DFT results

* (0001) face of beta-Si3N4 carrying 6.0 NH2 and 6.0 NH groups per square nanometer, etch step (*N)2SiF2 + SF4(g) → (*N)SiF3 + *N(SF3) (SF4 breaking the Si-N back bond; once the site has reacted with 1 HF; the site also has a dative bond to *NH2), computational cell spanning 1.50 nm² in the surface plane: r2SCAN+rVV10 length of the newly formed Si–F bond in the product 1.67 Å, length of the newly formed N–S bond in the product 1.77 Å